compound; symmetry; method; mean atomic volume [Å^3/atom]
AuCuSc2Sn2; Pm; r²SCAN; 21.2
Am3GaO6; Cmc2_1; r²SCAN; 14.6
As2CeNi; I4/mmm; r²SCAN; 19.3
PaS6Sc2Tl2; C2/m; r2SCAN+rVV10; 26.1
Al5Cu3Y2; Ibam; r²SCAN; 17.5
AuBa2Ni; Amm2; r²SCAN; 31.6
Ga2Sn2Ti5; P2_1/c; r²SCAN; 18.1
K3PbMn2Cl9; P-3m1; r2SCAN+U+rVV10; 28.2
Ba4Mg3; I4/mmm; r²SCAN; 46.2
AlMg4Pd; I422; r²SCAN; 19.6
Sb3Se8V; R-3m; r2SCAN+rVV10; 25.7
MnO4Ta; C2/m; r2SCAN+U; 12.8
BrN2Ra2; C2/c; r2SCAN+rVV10; 26.5
AgAu2Zn6; C2/m; r²SCAN; 16.5
Mg2NbRh3; P4/mmm; r²SCAN; 15.4
LaOSe; I4/mmm; r²SCAN; 21.6